Crystal  Symmetry  Case  Theory  Remark  Result
HfSiO4 (hafnium(IV) silicate)  No. 141  vacant hafnium site (Va_Hf), +1 charge state, S = 1/2, symmetry close to C1  DD-PBE0 on HSE06 geometries  the state is in doubt  spin population summed over all Hf atoms -0.01 electrons; spin population summed over all O atoms 1.01 electrons; spin population summed over all Si atoms -0.01 electrons
Ga2O3 (amorphous)  -  Ga atom (bonded to 5 O; 3.73 Å from the defect) at interstitial H (charge +1; as a hydroxyl; nearest metals Ga at 2.3 Å, Ga at 2.6 Å, Ga at 2.7 Å, Ga at 2.8 Å and Ga at 2.9 Å)  r²SCAN  such values missed their lab check; a learned potential made the glass; includes a lasting rearrangement of the glass  ⁷¹Ga quadrupolar coupling constant C_Q 18.0 MHz; quadrupole asymmetry parameter η 0.31
CH2CNHCH2 adsorbate on the Co/Si-terminated CoSi(100) facet  -  -  optB88-vdW//rev-vdW-DF2  the same calculation in rev-vdW-DF2 missed its lab check  formation energy taking CH4(g), NH3(g) and H2(g) as reference states 3.07 eV
TaN  P-6m2  F trapped at a vacancy of N  r²SCAN  not checked against measurements  base-10 logarithm of the number of vacancies per host atom needed to bind half of the fluorine atoms at 100 °C -45.8; base-10 logarithm of the number of vacancies per host atom needed to bind half of the fluorine atoms at 400 °C -25.8; base-10 logarithm of the number of vacancies per host atom needed to bind half of the fluorine atoms at 800 °C -16.6
reaction AlI3* + CoCl2* → AlClI3* + CoCl* on the Al/Co-terminated CoAl(110) surface  -  -  RPBE//rev-vdW-DF2  this method puts whole depositions too far uphill; an adsorbate has partly split; the program warned about an electronic state  reaction energy for separately adsorbed reactants and products 0.08 eV
wurtzite AlN with B on 16.7% of the cation sites and Lu on 16.7% of the cation sites  -  stress-free, one quasi-random Al32B8Lu8N48 cell  r2SCAN+rVV10  -  open-circuit LA velocity along c, vL^D 7.73 km s⁻¹
Ge–Ge bond scission by H2F3⁻ in water for the germanium model cluster Ge(GeH3)(OH)2–GeH3  -  extra explicit waters: 3, etchant: 1 M, mechanism: associative  r2SCAN-D4/SMD//B3LYP-D4  this method missed its lab check; the change with temperature is unreliable; ωB97M-V's barriers for Ge and SiGe are far above those from measured etch rates  log10 of the pseudo-first-order Eyring rate constant per bond in s⁻¹ at 80 °C and 1 mol/L etchant -4.9
Pca2₁ Hf0.25Zr0.75O2 with 6.25% Ge on the cation sites  -  unstressed, one Zr23Hf7Ge2O64 SQS, uniform polarization inversion, SA-type oxygen displacement across the cation planes, Pbcm structure on the path  r²SCAN  the same calculation in r2SCAN+rVV10 missed its lab check; real films switch at far lower fields  Ec,int from the path's maximum slope, forward direction 18.1 MV/cm; intrinsic switching field from the maximum slope of the energy path, backward 18.2 MV/cm
gas-phase protolysis Ir(acac)(CO)2 + HCOOH → Ir(HCOO)(CO)2 + Hacac  -  Hacac: acetylacetone (enol), acac: acetylacetonate  PBE0-D3(BJ)//ωB97X-D3(BJ)  the same calculation in ωB97M-V missed its lab check on transition metals' reaction enthalpies  H(products) − H(reactants) at 298 K 50.5 kJ mol⁻¹
amorphous InGaZnO_x (In/Ga/Zn molar ratio 3/1/2)  -  O atom (bonded to 2 In and 1 Zn; to 2 In and 2 Zn without the defect; 2.75 Å from the defect) at interstitial H (charge +1; as a hydroxyl; nearest metals Zn at 2.3 Å, Zn at 2.4 Å, In at 2.6 Å, In at 2.6 Å and In at 2.8 Å)  HSE06 on r2SCAN geometries  such values missed their lab check; a learned potential made the glass  ¹⁷O quadrupolar coupling constant C_Q 4.43 MHz
reaction cyclo[C(CH2CH3)CH2CH2CH2CH]* → cyclo[C(CH2CH3)CH2CH2CHCH]* + H* on Si-terminated CoSi2(111)  -  -  RPBE//rev-vdW-DF2  the reactant is unbound in this method, so this means little  activation energy (Ea) relative to the adsorbed reactant state 1.17 eV
C (carbon)  No. 227  boron at a substitutional site neighboring silicon at a substitutional site (B_C–Si_C), energetically preferred configuration in each charge state  HSE06  the pair may not be bound  algebraically smallest eigenvalue of Pij, the elastic dipole tensor, in the -1 charge state with EF at the valence-band edge (positive if the crystal expands) 31.0 eV; P2 (principal elastic dipole components ordered P1 ≤ P2 ≤ P3, positive = expansive), q = -1, EF = E_VBM 31.0 eV; largest principal value of the elastic dipole tensor in charge state -1 with the Fermi level at the VBM (positive for lattice expansion) 31.6 eV